Simulation summary

Task: estimate the r²SCAN result for the (100) facet of Ca2PF (Pmmn) (9.6 Å thick layer).
Answer: surface energy 1.31 J/m²

Q: What does TM give for Rh2Ti2La (I4/mmm)?
A: The density of states within about 0.2 eV of the Fermi level is 0.954 states/eV per atom.

Q: What does PET-OMat-S (machine-learned potential) give for Y incorporated on the Pd sublattice (YPd) in pyrite-type PdN2 (site fraction 1/8)?
A: The substitution energy is -3.70 eV.

Q: What does HISS give for Pt4Cu5 (I4/mmm)?
A: The density of states within about 0.2 eV of the Fermi level is 0.389 states/eV per atom.